{"compound": "interfacial diffusion of H at the Cu(111)/β-Si3N4(0001) coincidence interface", "system": "coincidence-site match of 9:1 surface cells, θ = 0°, Si3N4 strain -0.3%, -0.3%", "method": "r2SCAN", "remark": "this method missed its lab check; an idealized interface", "segregation energy from its most stable site in bulk Cu (negative if bound) [eV]": -0.46}
{"compound": "Mn diffusion along the Σ27 (115)[1-10] symmetric tilt grain boundary in fcc Cu", "method": "RPBE", "remark": "the same calculation in r2SCAN missed its lab check", "segregation energy from its most stable site in bulk Cu (negative if bound) [eV]": -0.18}
{"compound": "Pd diffusion along the coincidence interface of Cu(111) with N-terminated WC-type TaN(0001)", "system": "matched at 4:3 surface cells, rotated by 30°, TaN strained by -0.6% and -0.6%", "method": "PBEsol", "remark": "the same calculation in r2SCAN missed its lab check; an idealized interface", "segregation energy from its most stable site in bulk Cu (negative if bound) [eV]": -0.03}
{"compound": "Cl diffusion along the coincidence interface of Cu(111) with N-terminated wurtzite AlN(000-1)", "system": "coincidence-site match of 13:9 surface cells, θ = 13.9°, AlN strain -2.2%, -2.2%", "method": "PBEsol", "remark": "the same calculation in r2SCAN missed its lab check; an idealized interface; the cell's two interfaces act on each other across the thin layer", "segregation energy from its most stable site in bulk Cu (negative if bound) [eV]": -1.59}
{"compound": "Ti diffusion along the coincidence interface of Cu(111) with two sheets of graphene", "system": "matched at 12:13 surface cells, rotated by 16.1°, graphene strained by -1.5% and -1.5%", "method": "r2SCAN+rVV10", "remark": "the same calculation in r2SCAN missed its lab check; an idealized interface", "segregation energy from its most stable site in bulk Cu (negative if bound) [eV]": -0.09}
{"compound": "Bi diffusion along the coincidence interface of Cu(111) with Si-terminated 3C-SiC(111)", "system": "coincidence-site match of 13:9 surface cells, θ = 13.9°, SiC strain -1.4%, -1.4%", "method": "RPBE", "remark": "the same calculation in r2SCAN missed its lab check; an idealized interface", "segregation energy from its most stable site in bulk Cu (negative if bound) [eV]": -0.62}